DFT results

## a-HfO2 (F coverage: 6.7 nm⁻²), reaction F* + HfCl4 → Cl* + HfFCl3, cell footprint 1.19 nm², gas pressure set to 10 Pa
transition-state theory on r2SCAN+rVV10 results
remark: this method missed its lab check on sticking probabilities; one patch of a glass that a learned potential made; the saddle may be that of another motion; the slab has a lower form
log10 of the back-reaction rate constant in s⁻¹ at 250 °C: 6.4